{"compound": "aluminum niobate", "space_group": "F-43m", "method": "SOGGA11", "electron effective mass [m_e]": 0.76}
{"compound": "Ti3MnFe2", "space_group": "P4/mmm", "system": "at 2 GPa", "method": "SCAN", "magnetic moment per atom [μB/atom]": 0.1}
{"compound": "Mg5SeTe4", "space_group": "I-4m2", "method": "PBEsol+D3(BJ)", "directional harmonic mean hole mass ⟨1/m_h*⟩⁻¹ [m_e]": 0.482, "arithmetic mean of the Voigt and Reuss shear moduli [GPa]": 12.09, "Hill-averaged Young's modulus [GPa]": 33.09, "C11 [GPa]": 62.17, "C12 [GPa]": 28.57}
{"compound": "CsCdSb", "space_group": "P4/nmm", "method": "r²SCAN", "near-Fermi-level density of states (DOS, window half-width ≈ 0.2 eV) [states/eV per atom]": 0.081}
{"compound": "Ba3HfTiSnO9", "space_group": "P3m1", "method": "r²SCAN", "low-frequency dielectric constant": 38}
{"compound": "W2NbRu2Cu", "space_group": "P4mm", "method": "PET-OMat-S (machine-learned potential)", "formation energy from the elements [eV per atom]": 0.1}
{"compound": "BiIn2SbTe6", "space_group": "Pm", "system": "-1.5% isotropic strain within the (001) plane", "method": "r2SCAN+D3(BJ)", "maximum first-shell In–neighbour separation r_max [Å]": 3.120, "strain along the (001) plane normal [%]": 1.577}
{"compound": "MnNi3Ga2", "space_group": "P-3m1", "method": "PBEsol", "cell volume per atom [Å^3/atom]": 12}